Calculations on a C atom occupying an Al lattice site next to a vacancy on the O sublattice (C$_{Al}$–V$_{O}$) in alpha-Al$_2$O$_3$ (R$\bar{3}$c) with HSE06 (remark: C_Al–v_O(-4) can rearrange into a lower defect; C_Al–v_O(-4) may not be converged; C_Al–v_O can rearrange into a lower defect; the host may rearrange around C_Al–v_O(-4); the host may rearrange around C_Al(-3)) yield a binding energy E$_b$ for (C$_{Al}$–V$_{O}$)′′′′ formed from C$_{Al}$′′′ + V$_{O}$′ (positive means attraction) of 2.18 eV.
Calculations on C on Si's site next to interstitial C in 4H-SiC (P63mc) with HSE06 yield a binding energy E$_b$ for (C$_{Si}$–C$_{i}$)$^{••}$ formed from C$_{Si}^{×}$ + C$_{i}^{••}$ (positive means attraction) of 3.83 eV, a binding energy E$_b$ for (C$_{Si}$–C$_{i}$)$^{•}$ formed from C$_{Si}^{×}$ + C$_{i}^{•}$ (positive means attraction) of 3.66 eV, a binding energy E$_b$ for (C$_{Si}$–C$_{i}$)$^{×}$ formed from C$_{Si}^{×}$ + C$_{i}^{×}$ (positive means attraction) of 3.61 eV and a binding energy E$_b$ for (C$_{Si}$–C$_{i}$)′ formed from C$_{Si}^{×}$ + C$_{i}$′ (positive means attraction) of 3.47 eV.
With r2SCAN, we obtain for Sb on Ge's site next to Sb on Ge's site in diamond-cubic Ge (Fd-3m) a binding energy E$_b$ for (Sb$_{Ge}$–Sb$_{Ge}$)$^{••}$ formed from Sb$_{Ge}^{•}$ + Sb$_{Ge}^{•}$ (positive means attraction) of -0.41 eV.
Calculations on a vacancy on the O sublattice next to an interstitial H atom (V$_{O}$–H$_{i}$) in A-La$_2$O$_3$ with HSE06 yield a binding energy E$_b$ for (V$_{O}$–H$_{i}$)$^{•••}$ formed from V$_{O}^{••}$ + H$_{i}^{•}$ (positive means attraction) of -0.32 eV and a binding energy E$_b$ for (V$_{O}$–H$_{i}$)′′′ formed from V$_{O}$′′ + H$_{i}$′ (positive means attraction) of 0.24 eV.
With HSE06, we obtain for a Ga substitutional next to an In substitutional (Ga$_{Si}$–In$_{Si}$) in Si a binding energy E$_b$ for Fermi level at the valence band maximum (positive means attraction) of 0.98 eV, a binding energy E$_b$ for Fermi level in the middle of the gap (positive means attraction) of -0.02 eV, a binding energy E$_b$ for Fermi level at the conduction band minimum (positive means attraction) of -0.63 eV and a binding energy E$_b$ for neutral pair from neutral constituents (positive means attraction) of 0.98 eV.
Calculations on a Sn atom occupying a Ga lattice site next to a W atom occupying an In lattice site (Sn$_{Ga}$–W$_{In}$) in ZnGaInO$_4$ (P2/m) (chemically ordered alloy) with HSE06 (remark: Sn_Ga–W_In(+2) can rearrange into a lower defect) yield a binding energy E$_b$ for Fermi level at the conduction band minimum (positive means attraction) of -0.28 eV and a binding energy E$_b$ for neutral pair from neutral constituents (positive means attraction) of -0.28 eV.
With r2SCAN, we obtain for a C atom occupying an O lattice site next to a Ca atom occupying a Zr lattice site (C$_{O}$–Ca$_{Zr}$) in monoclinic ZrO$_2$ (P2$_1$/c) a binding energy E$_b$ for (C$_{O}$–Ca$_{Zr}$)′ formed from C$_{O}^{•}$ + Ca$_{Zr}$′′ (positive means attraction) of 0.77 eV, a binding energy E$_b$ for (C$_{O}$–Ca$_{Zr}$)′′ formed from C$_{O}^{×}$ + Ca$_{Zr}$′′ (positive means attraction) of 0.34 eV and a binding energy E$_b$ for (C$_{O}$–Ca$_{Zr}$)′′′′ formed from C$_{O}$′′ + Ca$_{Zr}$′′ (positive means attraction) of -1.37 eV.
Calculations on an O atom occupying a N lattice site next to an interstitial H atom (O$_{N}$–H$_{i}$) in beta-Si$_3$N$_4$ with HSE06 yield a binding energy E$_b$ for Fermi level at the valence band maximum (positive means attraction) of -0.86 eV.
With HSE06, we obtain for F on O's site next to a vacancy of Hf in HfSiO4 (I41/amd) a binding energy E$_b$ for (F$_{O}$–V$_{Hf}$)′ formed from F$_{O}^{•}$ + V$_{Hf}$′′ (positive means attraction) of 2.07 eV.
With r2SCAN, we obtain for a B atom occupying a Ga lattice site next to a Zn atom occupying a Ga lattice site (B$_{Ga}$–Zn$_{Ga}$) in GaAs a binding energy E$_b$ for (B$_{Ga}$–Zn$_{Ga}$)′ formed from B$_{Ga}^{×}$ + Zn$_{Ga}$′ (positive means attraction) of 0.02 eV.
With HSE06, we obtain for a Na atom occupying a Sn lattice site next to a vacancy on the Sn sublattice (Na$_{Sn}$–V$_{Sn}$) in α-SnO (P4/nmm) a binding energy E$_b$ for (Na$_{Sn}$–V$_{Sn}$)′′′ formed from Na$_{Sn}$′ + V$_{Sn}$′′ (positive means attraction) of -0.17 eV.
With r2SCAN, we obtain for an Y atom occupying a Zr lattice site next to an Y atom occupying a Zr lattice site (Y$_{Zr}$–Y$_{Zr}$) in zircon (ZrSiO$_4$) a binding energy E$_b$ for (Y$_{Zr}$–Y$_{Zr}$)′′ formed from Y$_{Zr}$′ + Y$_{Zr}$′ (positive means attraction) of -0.33 eV.
Calculations on a La atom occupying a Hf lattice site next to a Si atom occupying a Hf lattice site (La$_{Hf}$–Si$_{Hf}$) in ferroelectric orthorhombic HfO$_2$ with HSE06 (remark: some electrons of La_Hf–Si_Hf(-3) may be the host's own) yield a binding energy E$_b$ for (La$_{Hf}$–Si$_{Hf}$)′′′ formed from La$_{Hf}$′ + Si$_{Hf}$′′ (positive means attraction) of 0.10 eV.
With HSE06, we obtain for a Mg atom occupying an Al lattice site next to a Si atom occupying an Al lattice site (Mg$_{Al}$–Si$_{Al}$) in rhombohedral AlLaO$_3$ (R$\bar{3}$c) a binding energy E$_b$ for neutral pair from neutral constituents (positive means attraction) of 5.33 eV.
With HSE06, we obtain for Hf on In's site next to Ti on In's site in bixbyite In2O3 (Ia-3) a binding energy E$_b$ for (Hf$_{In}$–Ti$_{In}$)$^{••}$ formed from Hf$_{In}^{•}$ + Ti$_{In}^{•}$ (positive means attraction) of -0.24 eV.
Calculations on Ca on Y's site next to N on O's site in cubic Y2O3 (Ia-3) with HSE06 (remark: the host may rearrange around Ca_Y–N_O(+5); Ca_Y–N_O(+5) may not be converged; the host may rearrange around Ca_Y(+1)) yield a binding energy E$_b$ for (Ca$_{Y}$–N$_{O}$)$^{•••••}$ formed from Ca$_{Y}^{•}$ + N$_{O}^{••••}$ (positive means attraction) of 1.27 eV.
Calculations on Ga on Ge's site next to interstitial H in rutile GeO2 (P42/mnm) with PBE0 yield a binding energy E$_b$ for (Ga$_{Ge}$–H$_{i}$)$^{×}$ formed from Ga$_{Ge}$′ + H$_{i}^{•}$ (positive means attraction) of 0.60 eV.
With r2SCAN, we obtain for a La atom occupying a Hf lattice site next to a Ta atom occupying a Hf lattice site (La$_{Hf}$–Ta$_{Hf}$) in ordered Hf$_{0.5}$Zr$_{0.5}$O$_2$ (Pc) (chemically ordered alloy) a binding energy E$_b$ for (La$_{Hf}$–Ta$_{Hf}$)$^{•}$ formed from La$_{Hf}^{×}$ + Ta$_{Hf}^{•}$ (positive means attraction) of 0.12 eV, a binding energy E$_b$ for (La$_{Hf}$–Ta$_{Hf}$)$^{×}$ formed from La$_{Hf}$′ + Ta$_{Hf}^{•}$ (positive means attraction) of 0.26 eV, a binding energy E$_b$ for (La$_{Hf}$–Ta$_{Hf}$)′ formed from La$_{Hf}$′ + Ta$_{Hf}^{×}$ (positive means attraction) of 0.10 eV and a binding energy E$_b$ for (La$_{Hf}$–Ta$_{Hf}$)′′ formed from La$_{Hf}$′ + Ta$_{Hf}$′ (positive means attraction) of 0.05 eV.
With r2SCAN, we obtain for a Ge atom occupying a Ga lattice site next to a S atom occupying an O lattice site (Ge$_{Ga}$–S$_{O}$) in monoclinic Ga$_2$O$_3$ a binding energy E$_b$ for (Ge$_{Ga}$–S$_{O}$)$^{•••}$ formed from Ge$_{Ga}^{•}$ + S$_{O}^{••}$ (positive means attraction) of -0.97 eV and a binding energy E$_b$ for (Ge$_{Ga}$–S$_{O}$)$^{•}$ formed from Ge$_{Ga}^{•}$ + S$_{O}^{×}$ (positive means attraction) of -0.14 eV.
Calculations on Cd on Ga's site next to Zn on Ga's site in zinc-blende GaP (F-43m) with HSE06 yield a binding energy E$_b$ for Fermi level at the valence band maximum (positive means attraction) of 0.24 eV, a binding energy E$_b$ for Fermi level in the middle of the gap (positive means attraction) of -0.35 eV, a binding energy E$_b$ for Fermi level at the conduction band minimum (positive means attraction) of -0.35 eV and a binding energy E$_b$ for neutral pair from neutral constituents (positive means attraction) of 0.24 eV.
Calculations on Al on Sc's site next to a vacancy of O in cubic Sc2O3 (Ia-3) with PBE0 yield a binding energy E$_b$ for (Al$_{Sc}$–V$_{O}$)$^{••}$ formed from Al$_{Sc}^{×}$ + V$_{O}^{••}$ (positive means attraction) of 0.61 eV, a binding energy E$_b$ for (Al$_{Sc}$–V$_{O}$)$^{•}$ formed from Al$_{Sc}^{×}$ + V$_{O}^{•}$ (positive means attraction) of 0.25 eV, a binding energy E$_b$ for (Al$_{Sc}$–V$_{O}$)$^{×}$ formed from Al$_{Sc}^{×}$ + V$_{O}^{×}$ (positive means attraction) of 0.07 eV and a binding energy E$_b$ for (Al$_{Sc}$–V$_{O}$)′ formed from Al$_{Sc}^{×}$ + V$_{O}$′ (positive means attraction) of 0.06 eV.
With HSE06, we obtain for a N atom occupying a Se lattice site next to a vacancy on the Se sublattice (N$_{Se}$–V$_{Se}$) in 2H-WSe$_2$ a binding energy E$_b$ for Fermi level at the valence band maximum (positive means attraction) of 1.23 eV, a binding energy E$_b$ for Fermi level in the middle of the gap (positive means attraction) of 0.35 eV and a binding energy E$_b$ for neutral pair from neutral constituents (positive means attraction) of 0.72 eV.
With HSE06, we obtain for Cd on Ga's site next to interstitial F in wurtzite GaN (P63mc) (remark: Cd_Ga–F_i can rearrange into a lower defect; F_i can rearrange into a lower defect) a binding energy E$_b$ for Fermi level in the middle of the gap (positive means attraction) of -0.17 eV, a binding energy E$_b$ for Fermi level at the conduction band minimum (positive means attraction) of -0.17 eV and a binding energy E$_b$ for neutral pair from neutral constituents (positive means attraction) of 0.84 eV.
Calculations on an Ag atom occupying a Zn lattice site next to a S atom occupying an O lattice site (Ag$_{Zn}$–S$_{O}$) in ZnO with r2SCAN yield a binding energy E$_b$ for (Ag$_{Zn}$–S$_{O}$)$^{×}$ formed from Ag$_{Zn}^{×}$ + S$_{O}^{×}$ (positive means attraction) of 0.51 eV and a binding energy E$_b$ for (Ag$_{Zn}$–S$_{O}$)′ formed from Ag$_{Zn}$′ + S$_{O}^{×}$ (positive means attraction) of 0.19 eV.